First-principles data

formula; space group; case; functional; two-signed Seebeck coefficient at 600 K [uV/K]
WC-type tantalum arsenide; -; -; Boltzmann transport in two models of scattering (r2SCAN's bands fitted to HSE06's, with spin-orbit coupling); 0.0
CdSbAs; I2₁2₁2₁; temperature: 600, bands: hse06, doping: 19; Boltzmann transport in two models of scattering (r2SCAN's bands fitted to HSE06's, with spin-orbit coupling); -32